Calculated properties

## ordered In0.5Al0.5P (P-4m2), point defect Pd_In
r2SCAN results
remark: this charge state isn't settled
distance from the Pd atom to its nearest neighbour, P (charge -1): 2.40 Å
displacement of the Pd atom from the lattice site (charge -1): 0.02 Å